Simulation summary

RuSi in Pm-3m, dissolved Co, rich limits set by the pure elements or spontaneous vacancies, ignoring other compounds / RPBE on r2SCAN geometries (remark: the same calculation in r2SCAN missed its lab check; a structure wasn't relaxed in its final electronic state; this route is in doubt) / equilibrium activation energy of diffusion by Ru vacancies, from its most stable site (Ru-rich): 4.41 eV / equilibrium activation energy of diffusion by Ru vacancies, from its most stable site (Si-rich): 3.94 eV
RuTi in Pm-3m, Ir solute, rich limits set by the pure elements or spontaneous vacancies, ignoring other compounds / RPBE on r2SCAN geometries (remark: the same calculation in r2SCAN missed its lab check; this route is in doubt) / equilibrium activation energy of diffusion by Ru vacancies, from its most stable site (Ru-rich): 6.72 eV / equilibrium activation energy of diffusion by Ti vacancies, from its most stable site (Ru-rich): 5.45 eV / equilibrium activation energy of diffusion by Ru vacancies, from its most stable site (Ti-rich): 5.24 eV / equilibrium activation energy of diffusion by Ti vacancies, from its most stable site (Ti-rich): 9.89 eV